{"formula": "Ca3NaN", "sg": "#194", "xc": "DFT (r2SCAN)", "phonon-limited resistivity at 300 K along the best direction in r2SCAN [μΩ cm]": 6.86, "ratio of the highest to the lowest resistivity by direction in r2SCAN": 3.5, "phonon-limited resistivity at 77 K by Ziman's formula in r2SCAN [μΩ cm]": 2.15, "rise of the phonon-limited resistivity with temperature at 300 K in r2SCAN [% per K]": 0.37, "Drude lifetime of the electrons at 300 K [fs]": 32.6, "plasma energy in r2SCAN [eV]": 3.38}
{"formula": "Au3PdSc", "sg": "#8", "xc": "DFT (r2SCAN)", "phonon-limited resistivity at 300 K along the best direction in r2SCAN [μΩ cm]": 12.50, "ratio of the highest to the lowest resistivity by direction in r2SCAN": 1.16, "phonon-limited resistivity at 77 K by Ziman's formula in r2SCAN [μΩ cm]": 2.54, "rise of the phonon-limited resistivity with temperature at 300 K in r2SCAN [% per K]": 0.35, "Drude lifetime of the electrons at 300 K in r2SCAN [fs]": 15.3, "plasma energy in r2SCAN [eV]": 4.92}
{"formula": "AuPdAc", "sg": "#194", "xc": "DFT (r2SCAN)", "phonon-limited resistivity at 300 K along the best direction in r2SCAN [μΩ cm]": 25.92, "ratio of the highest to the lowest resistivity by direction in r2SCAN": 1.82, "phonon-limited resistivity at 77 K by Ziman's formula in r2SCAN [μΩ cm]": 7.23, "rise of the phonon-limited resistivity with temperature at 300 K in r2SCAN [% per K]": 0.338, "Drude lifetime of the electrons at 300 K [fs]": 8.3, "plasma energy in r2SCAN [eV]": 4.39}
{"formula": "ZnTa2C", "sg": "#194", "xc": "DFT (r2SCAN)", "phonon-limited resistivity at 300 K along the best direction in r2SCAN [μΩ cm]": 32.40, "ratio of the highest to the lowest resistivity by direction in r2SCAN": 1.32, "phonon-limited resistivity at 77 K by Ziman's formula in r2SCAN [μΩ cm]": 6.43, "rise of the phonon-limited resistivity with temperature at 300 K in r2SCAN [% per K]": 0.378, "Drude lifetime of the electrons at 300 K in r2SCAN [fs]": 16.3, "plasma energy in r2SCAN [eV]": 2.79}
{"formula": "Ni2AlSi", "sg": "P4/mmm", "xc": "DFT (r2SCAN)", "phonon-limited resistivity at 300 K along the best direction in r2SCAN [μΩ cm]": 7.01, "ratio of the highest to the lowest resistivity by direction in r2SCAN": 1.23, "phonon-limited resistivity at 77 K by Ziman's formula in r2SCAN [μΩ cm]": 1.00, "rise of the phonon-limited resistivity with temperature at 300 K in r2SCAN [% per K]": 0.38, "Drude lifetime of the electrons at 300 K in r2SCAN [fs]": 16.5, "plasma energy in r2SCAN [eV]": 6.29}
{"formula": "CdPd", "sg": "#123", "xc": "DFT (r2SCAN)", "phonon-limited resistivity at 300 K along the best direction in r2SCAN [μΩ cm]": 2.22, "ratio of the highest to the lowest resistivity by direction in r2SCAN": 1.94, "phonon-limited resistivity at 77 K by Ziman's formula in r2SCAN [μΩ cm]": 0.65, "rise of the phonon-limited resistivity with temperature at 300 K in r2SCAN [% per K]": 0.35, "Drude lifetime of the electrons at 300 K in r2SCAN [fs]": 28.9, "plasma energy in r2SCAN [eV]": 7.17}
{"formula": "B2 GaRh", "xc": "DFT (r2SCAN)", "phonon-limited resistivity at 300 K along the best direction in r2SCAN [μΩ cm]": 12.80, "ratio of the highest to the lowest resistivity by direction in r2SCAN": 1, "phonon-limited resistivity at 77 K by Ziman's formula in r2SCAN [μΩ cm]": 2.35, "rise of the phonon-limited resistivity with temperature at 300 K in r2SCAN [% per K]": 0.35, "Drude lifetime of the electrons at 300 K [fs]": 13.7, "plasma energy in r2SCAN [eV]": 5.28}
{"formula": "AuLaGeH", "sg": "#164", "xc": "DFT (r2SCAN)", "phonon-limited resistivity at 300 K along the best direction in r2SCAN [μΩ cm]": 67.06}
{"formula": "Be7Os2Si2B", "sg": "#160", "xc": "DFT (r2SCAN)", "phonon-limited resistivity at 300 K along the best direction in r2SCAN [μΩ cm]": 65.80, "ratio of the highest to the lowest resistivity by direction in r2SCAN": 1.28, "phonon-limited resistivity at 77 K by Ziman's formula in r2SCAN [μΩ cm]": 7.85, "rise of the phonon-limited resistivity with temperature at 300 K [% per K]": 0.436, "Drude lifetime of the electrons at 300 K in r2SCAN [fs]": 8.9, "plasma energy in r2SCAN [eV]": 2.78}
{"formula": "L12 Al3Yb", "xc": "DFT (r2SCAN)", "phonon-limited resistivity at 300 K along the best direction in r2SCAN [μΩ cm]": 9.78, "ratio of the highest to the lowest resistivity by direction in r2SCAN": 1, "phonon-limited resistivity at 77 K by Ziman's formula [μΩ cm]": 1.26, "rise of the phonon-limited resistivity with temperature at 300 K in r2SCAN [% per K]": 0.38, "Drude lifetime of the electrons at 300 K in r2SCAN [fs]": 29.0, "plasma energy in r2SCAN [eV]": 4.15}
{"formula": "Ru2CsP2", "sg": "#139", "xc": "DFT (r2SCAN)", "phonon-limited resistivity at 300 K along the best direction in r2SCAN [μΩ cm]": 15.60}
{"formula": "Hg4Pt", "sg": "#229", "xc": "DFT (r2SCAN)", "phonon-limited resistivity at 300 K along the best direction in r2SCAN [μΩ cm]": 20.66, "ratio of the highest to the lowest resistivity by direction in r2SCAN": 1, "phonon-limited resistivity at 77 K by Ziman's formula in r2SCAN [μΩ cm]": 4.79, "rise of the phonon-limited resistivity with temperature at 300 K in r2SCAN [% per K]": 0.34, "Drude lifetime of the electrons at 300 K in r2SCAN [fs]": 21.5, "plasma energy in r2SCAN [eV]": 3.32}
{"formula": "GaZn2Nb", "sg": "#131", "xc": "DFT (r2SCAN)", "phonon-limited resistivity at 300 K along the best direction in r2SCAN [μΩ cm]": 6.79, "ratio of the highest to the lowest resistivity by direction in r2SCAN": 1.04, "phonon-limited resistivity at 77 K by Ziman's formula [μΩ cm]": 0.86, "rise of the phonon-limited resistivity with temperature at 300 K in r2SCAN [% per K]": 0.37, "Drude lifetime of the electrons at 300 K in r2SCAN [fs]": 27.9, "plasma energy in r2SCAN [eV]": 5.01}
{"formula": "RuSrP", "sg": "#129", "xc": "DFT (r2SCAN)", "phonon-limited resistivity at 300 K along the best direction in r2SCAN [μΩ cm]": 27.64}
{"formula": "Ni4Ho3NaB16", "sg": "#119", "xc": "DFT (r2SCAN)", "phonon-limited resistivity at 300 K along the best direction in r2SCAN [μΩ cm]": 27.70, "ratio of the highest to the lowest resistivity by direction in r2SCAN": 9.93, "phonon-limited resistivity at 77 K by Ziman's formula in r2SCAN [μΩ cm]": 2.85, "rise of the phonon-limited resistivity with temperature at 300 K in r2SCAN [% per K]": 0.498, "Drude lifetime of the electrons at 300 K in r2SCAN [fs]": 38.2, "plasma energy in r2SCAN [eV]": 1.80}
{"formula": "BeNi2Si2", "sg": "#164", "xc": "DFT (r2SCAN)", "phonon-limited resistivity at 300 K along the best direction in r2SCAN [μΩ cm]": 6.12, "ratio of the highest to the lowest resistivity by direction in r2SCAN": 1.22, "phonon-limited resistivity at 77 K by Ziman's formula in r2SCAN [μΩ cm]": 0.51, "rise of the phonon-limited resistivity with temperature at 300 K [% per K]": 0.431, "Drude lifetime of the electrons at 300 K in r2SCAN [fs]": 24.7, "plasma energy in r2SCAN [eV]": 5.33}
{"formula": "RbPtP", "sg": "P213", "xc": "DFT (r2SCAN)", "phonon-limited resistivity at 300 K along the best direction in r2SCAN [μΩ cm]": 40.71, "ratio of the highest to the lowest resistivity by direction in r2SCAN": 1, "phonon-limited resistivity at 77 K by Ziman's formula in r2SCAN [μΩ cm]": 5.27, "rise of the phonon-limited resistivity with temperature at 300 K [% per K]": 0.39, "Drude lifetime of the electrons at 300 K in r2SCAN [fs]": 18.5, "plasma energy in r2SCAN [eV]": 2.55}
{"formula": "AuPd3SrK", "sg": "#160", "xc": "DFT (r2SCAN)", "phonon-limited resistivity at 300 K along the best direction in r2SCAN [μΩ cm]": 22.38, "ratio of the highest to the lowest resistivity by direction in r2SCAN": 1.38, "phonon-limited resistivity at 77 K by Ziman's formula in r2SCAN [μΩ cm]": 5.61, "rise of the phonon-limited resistivity with temperature at 300 K in r2SCAN [% per K]": 0.345, "Drude lifetime of the electrons at 300 K in r2SCAN [fs]": 24.8, "plasma energy in r2SCAN [eV]": 2.69}
{"formula": "InY3N", "sg": "#221", "xc": "DFT (r2SCAN)", "phonon-limited resistivity at 300 K along the best direction in r2SCAN [μΩ cm]": 25.14, "ratio of the highest to the lowest resistivity by direction in r2SCAN": 1, "phonon-limited resistivity at 77 K by Ziman's formula in r2SCAN [μΩ cm]": 3.23, "rise of the phonon-limited resistivity with temperature at 300 K in r2SCAN [% per K]": 0.39, "Drude lifetime of the electrons at 300 K [fs]": 19.7, "plasma energy in r2SCAN [eV]": 3.14}
{"formula": "ZnV2C", "sg": "#166", "xc": "DFT (r2SCAN)", "phonon-limited resistivity at 300 K along the best direction in r2SCAN [μΩ cm]": 32.37, "ratio of the highest to the lowest resistivity by direction in r2SCAN": 1.36, "phonon-limited resistivity at 77 K by Ziman's formula in r2SCAN [μΩ cm]": 3.61, "rise of the phonon-limited resistivity with temperature at 300 K [% per K]": 0.42, "Drude lifetime of the electrons at 300 K in r2SCAN [fs]": 14.6, "plasma energy in r2SCAN [eV]": 2.92}
{"formula": "Pb3PdBa", "sg": "#107", "xc": "DFT (r2SCAN)", "phonon-limited resistivity at 300 K along the best direction in r2SCAN [μΩ cm]": 24.00}
{"formula": "CuSrK2", "sg": "#166", "xc": "DFT (r2SCAN)", "phonon-limited resistivity at 300 K along the best direction in r2SCAN [μΩ cm]": 5.73, "ratio of the highest to the lowest resistivity by direction in r2SCAN": 1.64, "phonon-limited resistivity at 77 K by Ziman's formula in r2SCAN [μΩ cm]": 1.38, "rise of the phonon-limited resistivity with temperature at 300 K in r2SCAN [% per K]": 0.344, "Drude lifetime of the electrons at 300 K in r2SCAN [fs]": 49.6, "plasma energy in r2SCAN [eV]": 3.87}
{"formula": "Ru2LuP2", "sg": "#139", "xc": "DFT (r2SCAN)", "phonon-limited resistivity at 300 K along the best direction in r2SCAN [μΩ cm]": 12.12, "ratio of the highest to the lowest resistivity by direction in r2SCAN": 2.23, "phonon-limited resistivity at 77 K by Ziman's formula in r2SCAN [μΩ cm]": 2.60, "rise of the phonon-limited resistivity with temperature at 300 K in r2SCAN [% per K]": 0.39, "Drude lifetime of the electrons at 300 K [fs]": 13.2, "plasma energy in r2SCAN [eV]": 4.40}
{"formula": "AlGaYb", "sg": "#186", "xc": "DFT (r2SCAN)", "phonon-limited resistivity at 300 K along the best direction in r2SCAN [μΩ cm]": 13.95, "ratio of the highest to the lowest resistivity by direction in r2SCAN": 2.89, "phonon-limited resistivity at 77 K by Ziman's formula in r2SCAN [μΩ cm]": 2.66, "rise of the phonon-limited resistivity with temperature at 300 K in r2SCAN [% per K]": 0.369, "Drude lifetime of the electrons at 300 K in r2SCAN [fs]": 61.4, "plasma energy in r2SCAN [eV]": 2.11}